{"formula": "amorphous SiO2 with 4.1 OH per nm²", "case": "tetrakis(dimethylamido)hafnium adsorbed on a full inhibitor layer of trimethoxy(phenyl)silane (bound by SiPh(OMe)3 + H* → SiC8H11O2* + CH4O; 2.1 per nm²), 1.45 nm² cell", "xc": "transition-state theory on rev-vdW-DF2//r2SCAN+rVV10", "remark": "not checked against measurements; one patch of a glass that a learned potential made; the slab has a lower form; with estimated vibrations", "Arrhenius activation energy of molecular desorption (250 °C) [eV]": 0.67, "log10 of the rate constant of molecular desorption in s⁻¹ (150 °C)": 11.1, "log10 of the rate constant of molecular desorption in s⁻¹ (250 °C)": 12.6}